Computed values

Crystal	Symmetry	Case	Theory	Remark	Result
Ta₂NbWC₃	R3m	(112̄0) surface plane, 7.7 Å film	PBEsol	-	E_surf 3.54 J m-2
Ca3Ir2B	C2/c	(100) surface, 4.5 Å film	PBEsol	-	DOS near EF (about ±0.2 eV) 0.451 states/eV per atom
Pd₃Ag₂Sn	P2/m	In-on-Pd substitution (next to 6 Ag, 4 Pd and 2 Sn), 1 in 12	vdW-DF2	-	DOS near EF (about ±0.4 eV) 0.367 states/eV per atom
Ti₃Ir₂CoIn₂Al	Amm2	-	PBEsol	-	calculated band gap 0.00 eV
W₃MoSe₆Te₂	Cm	Cl-on-Te substitution, 1 in 4	HSE06	-	calculated E_LUMO − E_HOMO 0.000 eV
La₆PS₅	C2/m	(010) surface plane, 18.6 Å film	N12	doubtful: it includes the strain energy of another functional's geometry	E_surf 0.95 J m-2
CdAlSbTe	R3m	Bi-on-Te substitution, 1 in 7	HISS	doubtful: the moment doesn't fit the electron count, so bands are partly filled on this k-mesh	calculated largest energy gap near the Fermi level 1.668 eV; calculated E_LUMO − E_HOMO 0.000 eV; net magnetic moment of the simulation cell (spin only) 0.514 μB; highest spin moment of any atom 0.124 μB
HfZrPd₄In₂	P6̄m2	neutral vacancy on the Zr sublattice, 32-atom cell	PBEsol	-	DOS near EF (about ±0.4 eV) 0.615 states/eV per atom
Rh₅AgIn₄	P4/mmm	(101) surface plane, 12.5 Å film	PBEsol	-	E_vac − EF 4.05 eV
LiMnO₂ (lithium manganese(III) oxide)	Fddd	neutral Li antisite on the Mn site, 32-atom cell, from the pure elements	r²SCAN+rVV10	-	E_form 0.46 eV
TiMoPd₆	Pmm2	neutral Mo antisite on the Ti site, 32-atom cell	PBEsol	-	DOS near EF (about ±0.4 eV) 0.703 states/eV per atom
La2Pt3NiIn2	P3m1	(11-20) surface, 11.4 Å film	HISS	-	DOS near EF (about ±0.2 eV) 0.366 states/eV per atom